Simulation summary

BEEF-vdW run on hexagonal Ti₃Co₂Ga₃ (P-62m, no. 189) finished: formation energy from the elements = -0.5 eV per atom
HSE12s+SOC run on tetragonal SrCaIr₂Si₂ (P4mm, no. 99) finished: cell volume per atom = 22 Å³/atom
r2SCAN+D3(BJ)-ATM run on tetragonal CdSnZn₂Te₄ (I-4, no. 82) finished: wavenumber of the lowest-lying optical phonon at the Brillouin zone centre (negative if imaginary) = 26.08 cm⁻¹, average ε∞ = 9.255, long-wavelength index of refraction (isotropic average) = 3.042
r2SCAN meta-GGA run on CdMgS2 (Pmn21), -1.2% uniaxial strain along [001] finished: cell volume per atom = 24 Å³/atom
v2-sregTM run on rhombohedral LiMoCl₆ (R-3, no. 148) finished: density of states within about 0.2 eV of the Fermi energy = 0.564 states/eV per atom, DOS spin polarization near EF = 100 %, maximum local spin moment = 0.913 μ_B
r2SCAN meta-GGA run on orthorhombic Co₃Al₂Ge₂ (Immm, no. 71) finished: cell volume per atom = 13 Å³/atom
r2SCAN meta-GGA run on cubic ScCdPd₄ (F-43m, no. 216) (remark: without LO-TO splitting) finished: top zone-centre optical mode = 316 cm⁻¹
GGA-PBEsol run on Ge2C (I41/amd) finished: cell volume per atom = 15 Å³/atom